According to GW (G0W0 from PBE), 3C-SiC (F-43m) has a computed smallest direct gap of 5.615 eV. Experimentally, SiC (F-43m) has a smallest direct gap of 6.0 eV (3C, 298 K).
According to PET-OMAD-S+D3(BJ) (machine-learned potential), trigonal GaIn3Te2Se2 (P3m1) has an elastic constant C44 of 10.83 GPa.
At the PBE level, rhombohedral Cr3TiO6 (R3) (applied [1-100]–[0001] shear of +3%) shows a net magnetic moment of 0.20 μB/atom.
According to PBEsol, rhombohedral Al8C4S3O (R3m) ((0001)-plane biaxial strain: +1.5%) has a lattice constant a of 6.863 Å, a lattice constant c of 17.90 Å, a density of 2.567 g/cm³, a mean distance to the nearest neighbour of 2.005 Å, a shortest distance from Al to its first shell of neighbours of 1.890 Å and a longest distance from Al to its first shell of neighbours of 2.022 Å.
At the PBE+U level, hexagonal Ni12Eu2As4P3 (P-6) shows a volume of 13.7 Å³/atom.
According to WC, monoclinic Cu5Pt (C2/m) (ε_[001] = +1%, uniaxial) has a density of states within about 0.2 eV of the Fermi level of 0.307 states/eV per atom, an energy relative to the unstrained cell of 0.562 meV/atom and a uniaxial stress, positive in tension of 1.329 GPa.
According to r2SCAN, trigonal Mg2Li (P-3m1) (ε_[11-20] = +2.25%, uniaxial) has a density of states within about 0.2 eV of the Fermi level of 0.382 states/eV per atom.
According to SCAN, monoclinic Mo2W2Se7Te (Pm) (remark: doubtful: it includes the strain energy of another functional's geometry) has a formation energy of -0.54 eV/atom.